Simulation summary

r2SCAN run on amorphous oxide of In and Ga in the atomic ratio 2:1, O atom (bonded to 3 In and 1 Ga; 2.73 Å from the defect) at an O vacancy with one H 2.8 Å away (charge -1; as H on metal; the missing O was bonded to 2 In and 2 Ga; the metals nearest to the vacant site are In at 1.8 Å, Ga at 1.9 Å, In at 2.2 Å, Ga at 2.5 Å and Ga at 3.6 Å) (remark: such values missed their lab check; a learned potential made the glass; metals trap two of the electrons, and in HSE06 such forms are almost never as stable as charge +1; includes a lasting rearrangement of the glass) finished: quadrupole coupling C_Q of ¹⁷O = 3.38 MHz, field-gradient asymmetry η = 0.21
harmonic transition-state theory on r²SCAN+rVV10//rev-vdW-DF2 run on AlH(CH3)2* → AlH(CH3)* + CH3* on Ta-precovered, Al-terminated Al3Ta(110) (17.9 Ta/nm²), supercell area of 1.4 nm² (remark: the same calculation in rev-vdW-DF2 missed its lab check on clean surfaces' barriers; the barrier may be too high, as the path starts above the reactants' lowest state; further bonds break past the saddle) finished: log10 of the reaction probability per collision from the gas (300 °C) = 0.0
r²SCAN molecular dynamics run on a-SiO2 with 1.4 free OH/nm², one impact of a neutral 5 eV F atom, normal incidence, impact line 0.34 Å from an O atom 0.6 Å below the top and 1.46 Å from a Si atom 1.2 Å below the top, slab at 0 K (remark: the total energy wasn't well conserved; one trajectory, not a mean; a learned potential made the glass) finished: kinetic energy of the atoms that stay (at the run's end, after 236 fs) = 2.98 eV, gain in potential energy (at the run's end, after 236 fs) = 0.31 eV, energy carried off by the damping that stands for the surrounding solid (at the run's end, after 236 fs) = 1.61 eV
r²SCAN ΔSCF on r²SCAN+rVV10 geometries run on aminated m-HfO2(001) with 3.8 bridging NH2/nm² and 3.8 bridging OH/nm², C atom (in C5HF6O2; bonded to H and 2 C) of reacted hexafluoroacetylacetone (enol) (split into C5HF6O2 (on Hf) and H (on O)), at a coverage of 0.95/nm² (remark: its lab check passed, but had no case like this; the surface is metastable, as it has a lower form; other products may be lower) finished: core-level C 1s binding energy (from the vacuum level of the adsorbate-free surface, calibrated to one measured line) = 289.25 eV
DD-PBE0 on HSE06 geometries run on monoclinic zirconia (space group P2_1/c, #14), Ge-Ge pair (Ge_Zr–Ge_Zr), charge +1, spin 1/2, about Ci symmetry, nucleus: Ge with 5 O at 1.82 to 1.96 Å, part of the defect, 1.85 Å from the atom with the most spin, mean of 2 alike (remark: the isotropic part lacks core polarization) finished: isotropic ⁷³Ge hyperfine coupling a = 11.6 MHz, axial ⁷³Ge hyperfine coupling b (A∥ = a + 2b) = 0.23 MHz
PBEsol run on polar Pca2₁ HfO2 with cation-site fractions of 9.38% Ga and 9.38% V, at zero stress, single quasirandom Hf26Ga3V3O64 supercell without domain walls, tensor axes: 1 long axis, 3 along P (P = 0 in fluorite) (remark: not checked against measurements) finished: elastic constant C44 = 69 GPa, elastic constant C55 = 40 GPa, elastic constant C66 = 79 GPa
LDA run on rutile TiO2 supercell (8 formula units) containing 1 oxygen vacancy and 2 Al substituting for Ti, most stable configuration found, (101)-oriented film pseudomorphic on RuO2, P1 symmetry, axes of the ideal rutile cell (remark: not checked against measurements; the film keeps a shear from its dopants' order; undoped rutile TiO2 comes out much too soft; includes local shifts around the defects) finished: ionic polarization from formal charges = 10.8 μC/cm²
LDA run on B3-type GaN with cation-site occupancies of 6.25% Mg and 2.08% Mo, fully relaxed, single Ga44Mg3MoN48 SQS (remark: not checked against measurements) finished: lattice constant a = 4.475 Å
r2SCAN run on amorphous oxide of In and Zn in the atomic ratio 5:1, Zn atom (bonded to 4 O at 1.93 to 1.99 Å), quenched sample no. 3, free of defects (remark: such values missed their lab check; a learned potential made the glass) finished: quadrupole coupling C_Q of ⁶⁷Zn = 18.8 MHz, field-gradient asymmetry η = 0.66
RPBE on r²SCAN+rVV10 geometries run on ferroelectric orthorhombic (Pca2_1) ZrO2(001) sandwiched between RhAl(110) electrodes under short-circuit conditions, 8 cation planes thick, CsCl-type RhAl strained to fit the film, abrupt single-domain model, polarization counted from cubic fluorite, polarized from bottom to top, with one O moved from the film's outermost layer into the electrode at the bottom interface, one per 80 Å², neutral cell (remark: the same calculation in r2SCAN+rVV10 missed its lab check; the moved atom left the layer that it was put in) finished: energy to move that O into the electrode = 1.85 eV
HSE06-D3(BJ)//r²SCAN+rVV10 run on clean (110) surface of GaAs, neutral O atom on As's site, 1.35 nm² supercell (remark: r2SCAN+rVV10 missed its lab check; includes a rearrangement of the surface; the dopant has lost some of that site's bonds) finished: segregation energy from the sixth atomic layer to the second atomic layer (negative if favourable) = -0.65 eV
ωB97X-D3(BJ) run on gas-phase protolysis Ru(Me-amd)2(CO)2 + CH3OH → Ru(Me-amd)(CH3O)(CO)2 + HMe-amd, HMe-amd: N,N'-dimethylacetamidine, Me-amd: N,N'-dimethylacetamidinate finished: Ru-N distance (reacting bond in the first reactant) = 2.09 Å, Ru-N Mayer bond order (reacting bond in the first reactant) = 1.02, Hirshfeld charge on the Ru in the first reactant = 0.42 e, H-O distance (reacting bond in the second reactant) = 0.96 Å, H-O Mayer bond order (reacting bond in the second reactant) = 0.98
PBEsol on HSE06 geometries run on cubic yttrium oxide, Y-site Co, charge -2, spin 1, on the Y site with 6 O at a mean 2.28 Å, about C1 symmetry, nucleus: Co with 3 O at 2.01 to 2.09 Å, part of the defect and with the most spin finished: net spin on the atom (in its Voronoi cell) = 1.972 electrons
r2SCAN run on θ-alumina, Ga-Si pair (Ga_Al–Si_Al), charge -1, C1 symmetry, atom: the defect's Si, with 4 O and 1 Ga as neighbours finished: single-atom (Einstein) wavenumber (stiffest axis, with all other atoms held) = 612 cm-1, single-atom (Einstein) wavenumber (middle axis, with all other atoms held) = 494 cm-1, single-atom (Einstein) wavenumber (softest axis, with all other atoms held) = 467 cm-1
PBEsol on r²SCAN geometries run on titanium disilicide (space group Cmcm, #63), interstitial Ta (remark: not checked against measurements; it pushes an atom of Ti off its site) finished: solution energy (against bulk Ta) = 4.83 eV
HSE06 run on silicon carbodiimide nitride (space group Aea2, #41), C-site Sc (remark: not checked against measurements) finished: zero phonon line (electron capture at charge 0) = 3.11 eV, relaxation energy (electron capture at charge 0) = 1.15 eV, emission peak if radiative (electron capture at charge 0) = 1.95 eV, emission width at 300 K (electron capture at charge 0) = 0.73 eV